Simulation summary

Formula	Space group	Case	Functional	Remark	e²Qq/h of ¹¹⁵In [MHz]	Atomic spin population (Voronoi partitioning) [electrons]
cubic In₂O₃	-	Fe substituting for In, charge +2, spin 3/2, on the In site with 6 O at a mean 2.18 Å, about S6 symmetry, nucleus: In with 6 O at 2.11 to 2.25 Å, 3.84 Å from the atom with the most spin, mean of 6 alike	PBEsol on HSE06 geometries	-	-144	0.001
indium gallium zinc oxide (InGaZnO₄)	P2/m	Zn–Zn complex (Zn(Ga)–Zn(Ga)), Ga and Zn ordered in rows, charge 0, spin 1, about C2h symmetry, nucleus: In with 6 O at 2.15 to 2.21 Å, 4.62 Å from the atom with the most spin, mean of 4 alike	PBEsol on HSE06 geometries	a mean over unlike nuclei or directions; not a gapped ground state in this method	152	0.000